Q: What does r2SCAN+rVV10 give for a neutral As atom on P's site in clean GaP(001)-2×4 with mixed dimers (2.36 nm² cell)?
A: The Bader charge of the As atom in the top atomic layer is -0.61 e, the Bader charge of As in the third atomic layer is -0.80 e, the q(As), Bader, 5th atomic layer is -0.77 e and the Bader charge of the As atom (in the seventh atomic layer) is -0.79 e.

Q: What does r2SCAN+rVV10 give for a neutral As atom on N's site in bare AlN(11-20) (in-plane supercell area of 1.07 nm²) (remark: charges from the smooth valence density)?
A: The Bader charge of the As atom (in the top atomic layer) is -2.00 e, the Bader charge of the As atom (in the second atomic layer) is -2.17 e, the Bader charge of the As atom (in the third atomic layer) is -2.22 e, the Bader charge of the As atom (in the fourth atomic layer) is -2.21 e and the Bader charge of the As atom (in the fifth atomic layer) is -2.22 e.